First-principles data

| Compound | Symmetry | Case | observed | Functional | Remark | Calculated bandgap [eV] |
|---|---|---|---|---|---|---|
| BeZnBr4 | I222 | - | - | r²SCAN+D3(BJ) | - | 4.7 |
| Mo4S3SeTe4 | P3m1 | - | - | HSEsol+SOC | - | 0.0 |
| orthorhombic O₃PbZr | #74 | - | - | DFT-PBEsol | - | 2.0 |
| rhombohedral F₆PbPd | #148 | biaxially strained by -1% in the (0001) plane | - | DFT-HSE06 | doubtful: it relaxed to a cell whose proportions differ from the given one's by over 8% | 3.7 |
| tetragonal NiPt₂Rh | #123 | - | - | optPBE-vdW | - | 0.0 |
| cubic BaNiO₆RhSr | #216 | - | - | DFT-r2SCAN | - | 0.3 |
| rhombohedral ordered Si₁.₅Ge₁.₅N₄ | #166 | - | - | DFT-HSE06 | - | 4.1 |
| trigonal IO₆PtRb | #149 | - | - | GW (G0W0 from PBEsol) | - | 4.0 |
| thortveitite-type In₂O₇Si₂ | - | ε_[010] = -2.4%, uniaxial | - | GW (G0W0 from r²SCAN) | - | 5.3 |
| A15 IrMo₃ | - | pressure: 5 GPa | IrMo3 (Pm-3n) at ambient pressure: band gap 0 eV (a metal, no gap) | WC | - | 0.0 |
| orthorhombic CaO₂Zn | #63 | - | - | DFT (LDA) | - | 2.2 |
| trigonal ordered Cs₀.₅K₀.₅AgTe | #164 | constrained to the CsKNa₂Te₂ lattice | - | DFT-HSE06 | - | 1.5 |
| orthorhombic Hg₄PbSe₅ | #44 | - | - | evGW0@r²SCAN | - | 1.0 |
| tetragonal CuHg₄ | #139 | - | - | optB88-vdW | doubtful: it relaxed to a cell whose proportions differ from the given one's by over 8% | 0.0 |
| tetragonal Cd₅In₂S₈ | #119 | - | - | r²SCAN0 | - | 3.1 |
| monoclinic AlCaGaS₂Se₂ | #4 | - | - | DFT-PBEsol | - | 1.2 |
| K4IBrCl2F4 | Amm2 | - | - | DFT-HSE06 | - | 3.2 |
| cubic AlCaGaLa | #216 | - | - | PBEsol+D3 | - | 0.0 |
| hexagonal MoPRh | #189 | - | - | DFT-HSE06 | - | 0.0 |
| tetragonal HgMn₄SeTe₄ | #82 | - | - | PBEsol+DMFT | not the ground state | 1.6 |
| rhombohedral BiFTe | #166 | - | - | mBJ | - | 0.9 |
| BaBr3 | P-1 | - | - | DFT-HSE06 | - | 3.0 |
| rhombohedral O₆SbScZn₂ | #146 | - | - | DFT (LDA) | - | 2.7 |
| rhombohedral Ge₄Hf₄NiPt₃ | #160 | - | - | r²SCAN0 | - | 1.8 |